Computed values

Formula  System  Theory  Remark  Result
am-SiO2 with a surface concentration of 4.1 Si-CH3 moieties per nm²  C atom (in C4F5; bonded to 2 F and C, and to C of the surface) of reacted hexafluorobutadiene (split into C5H3F5 (with CH3 from the slab, with no bond to the surface) and F (on Si)), surface coverage 0.69 nm⁻²  r²SCAN on r²SCAN+rVV10 geometries  one small patch, and a learned potential made the glass; other products may be lower  C Bader charge (ground state) 1.19 e; atoms-in-molecules (AIM) charge on C with the core vacancy present and its charge counted 0.18 e; core-hole-induced increase in the adsorbate's Bader electron count (overestimates CT) 0.54
AlN(10-10) slab with each top Al terminated by a single NH2 and each top N by a single H  C atom (in CH5AlN; bonded to 3 H and Al) of the adsorbed product of the step N-AlMe2* + NH3 → N-AlMe(NH2)* + CH4 (earlier: AlMe3 monomer binds at N-H and loses Me as CH4), surface coverage 1.08 nm⁻²  r²SCAN on r²SCAN+rVV10 geometries  the product may have lower forms  C Bader charge (ground state) -0.64 e; atoms-in-molecules (AIM) charge on C with the core vacancy present and its charge counted -1.33 e; core-hole-induced increase in the adsorbate's Bader electron count (overestimates CT) 0.15
CoSi2(111) (bare, Si-Co-Si termination)  C atom (in C4H10AlO; bonded to H, O and 2 C) of reacted AlMe2(OiPr) (split into C4H10AlO (on Co and Si) and CH3 (on Si)), surface coverage 0.91 nm⁻²  r²SCAN on r²SCAN+rVV10 geometries  other products may be lower  C Bader charge (ground state) 0.38 e; atoms-in-molecules (AIM) charge on C with the core vacancy present and its charge counted -0.65 e; core-hole-induced increase in the adsorbate's Bader electron count (overestimates CT) 0.49
bare (0001)-oriented ruthenium surface  C atom (in CH3Al; bonded to 3 H and Al) of reacted AlHMe2 (split into CH4Al (on Ru) and CH3 (on Ru)), surface coverage 0.99 nm⁻²  r²SCAN on r²SCAN+rVV10 geometries  other products may be lower  C Bader charge (ground state) -0.76 e; atoms-in-molecules (AIM) charge on C with the core vacancy present and its charge counted -1.36 e; core-hole-induced increase in the adsorbate's Bader electron count (overestimates CT) 0.64
bare RuAl(110)  C atom (bonded to H, 2 C and Hf) of intact adsorbed HfCp(NMe2)3, coverage 1.00 per nm²  r²SCAN on r²SCAN+rVV10 geometries  partly dissociated, with a bond stretched by over 18%; at best metastable, as a reacted form is lower  C Bader charge (ground state) -0.52 e; atoms-in-molecules (AIM) charge on C with the core vacancy present and its charge counted -1.24 e; core-hole-induced increase in the adsorbate's Bader electron count (overestimates CT) 0.77
4H-carborundum  defect pair of P on the Si site and a H interstitial defect (P_Si–H_i), 4H polytype, charge 0, on the Si site with 4 C at 1.89 to 1.90 Å, atom: C with 3 Si at 1.90 to 1.91 Å and 1 P at 1.98 Å, 2.0 Å from the defect  r2SCAN  -  net Bader charge on C in the ground state -2.38 e; change in C Bader charge relative to the perfect crystal 0.35 e
p(2×2)-O/Ir(111) (0.25 ML, fcc hollow)  C atom (bonded to 2 F, and to Ir of the surface) of intact adsorbed CF2, surface coverage 0.98 nm⁻²  r²SCAN on r²SCAN+rVV10 geometries  at best metastable, as a reacted form is lower  C Bader charge (ground state) 1.29 e; atoms-in-molecules (AIM) charge on C with the core vacancy present and its charge counted 0.51 e; core-hole-induced increase in the adsorbate's Bader electron count (overestimates CT) 1.17
bare (110)-oriented molybdenum surface  C atom (bonded to 2 H and 2 C) of intact adsorbed Si(nPr)Cl3, surface coverage 0.89 nm⁻²  r²SCAN on r²SCAN+rVV10 geometries  at best metastable, as a reacted form is lower  C Bader charge (ground state) 0.09 e; atoms-in-molecules (AIM) charge on C with the core vacancy present and its charge counted -1.07 e; core-hole-induced increase in the adsorbate's Bader electron count (overestimates CT) 0.39
clean (0001) face of Al2O3 in the alpha phase  C atom (in CH3; bonded to 3 H, and to Al of the surface; one of 2 alike) of reacted InMe3 (split into CH3In (on O) and 2 × CH3 (on Al)), surface coverage 0.73 nm⁻²  r²SCAN on r²SCAN+rVV10 geometries  other products may be lower  C Bader charge (ground state) -0.67 e; atoms-in-molecules (AIM) charge on C with the core vacancy present and its charge counted -1.34 e; core-hole-induced increase in the adsorbate's Bader electron count (overestimates CT) 0.18; peak-to-peak variation of the initial-state carbon 1s shift among like atoms 0.20 eV
bare (0001)-oriented cobalt surface  C atom (in C6H6N; bonded to H and 2 C; one of 2 alike) of the adsorbed product of the step aniline → NHPh* + H* (aniline dissociates at a bond to H), surface coverage 1.19 nm⁻²  r²SCAN on r²SCAN+rVV10 geometries  the product may have lower forms  C Bader charge (ground state) -0.16 e; atoms-in-molecules (AIM) charge on C with the core vacancy present and its charge counted -1.24 e; core-hole-induced increase in the adsorbate's Bader electron count (overestimates CT) 0.80
bare (010) surface of NiSi (space group Pnma, b < a and b < c)  C atom (in CH3Zn; bonded to 3 H and Zn, and to Ni of the surface) of reacted ZnMe2 (split into CH3Zn (on Ni and Si) and CH3 (on Si)), surface coverage 0.89 nm⁻²  r²SCAN on r²SCAN+rVV10 geometries  the thin slab distorts; the surface is metastable, as it has a lower form; other products may be lower  C Bader charge (ground state) -0.40 e; atoms-in-molecules (AIM) charge on C with the core vacancy present and its charge counted -1.22 e; core-hole-induced increase in the adsorbate's Bader electron count (overestimates CT) 0.64
bare TiN(100)  C atom (in C5H2F5O2; bonded to 2 C and O; one of 2 alike) of reacted hexafluoroacetylacetone (enol) (split into C5H2F5O2 (on Ti) and F (on Ti)), coverage 0.86 per nm²  r²SCAN on r²SCAN+rVV10 geometries  other products may be lower  C Bader charge (ground state) 0.71 e; atoms-in-molecules (AIM) charge on C with the core vacancy present and its charge counted -0.67 e; core-hole-induced increase in the adsorbate's Bader electron count (overestimates CT) 0.73
bare a-InGaZnO4 surface  C atom (in C2H8NSi; bonded to 3 H and N; C-N 1.48 Å) of reacted SiH3(NMe2) (split into C2H8NSi (on O and Zn) and H (on Ga)), surface coverage 0.86 nm⁻²  r²SCAN on r²SCAN+rVV10 geometries  one small patch, and a learned potential made the glass; other products may be lower  C Bader charge (ground state) 0.35 e; atoms-in-molecules (AIM) charge on C with the core vacancy present and its charge counted -0.79 e; core-hole-induced increase in the adsorbate's Bader electron count (overestimates CT) 0.15
gaseous (1,3-cyclohexadiene)(methylcyclopentadienyl)iridium (Ir(MeCp)(chd))  C atom (bonded to H, 2 C and Ir; C-C 1.44 to 1.52 Å, C-Ir 2.13 Å; one of 2 alike), single molecule in vacuum  r²SCAN on r²SCAN+rVV10 geometries  -  C Bader charge (ground state) -0.08 e; atoms-in-molecules (AIM) charge on C with the core vacancy present and its charge counted -1.06 e
amorphous Si3N4 with 4.3 NH2 and 4.3 NH per nm²  C atom (bonded to 3 H and N; one of 8 alike) of intact adsorbed Ti(NMe2)4, coverage 0.86 per nm²  r²SCAN on r²SCAN+rVV10 geometries  one small patch, and a learned potential made the glass; the surface is metastable, as it has a lower form; partly dissociated, with a bond stretched by over 18%; a bond of the surface opens  C Bader charge (ground state) 0.36 e; atoms-in-molecules (AIM) charge on C with the core vacancy present and its charge counted -0.76 e; core-hole-induced increase in the adsorbate's Bader electron count (overestimates CT) 0.09; peak-to-peak variation of the initial-state carbon 1s shift among like atoms 0.33 eV
bare (110)-oriented tungsten surface  C atom (in C2H4O; bonded to 3 H and C, and to W of the surface) of reacted acetic acid (split into C2H4O (on W) and O (on W)), surface coverage 0.88 nm⁻²  r²SCAN on r²SCAN+rVV10 geometries  other products may be lower  C Bader charge (ground state) -0.10 e; atoms-in-molecules (AIM) charge on C with the core vacancy present and its charge counted -1.12 e; core-hole-induced increase in the adsorbate's Bader electron count (overestimates CT) 0.63